Calculated properties

titanium replacing nickel at a Σ5 (210)[001] symmetrical tilt boundary in CsCl-structured NiAl, GB solute coverage = 1.36 atoms nm⁻² | RPBE (remark: not checked against measurements) | E_seg at the most stable site vs. the same site type in bulk NiAl (negative if bound) -0.92 eV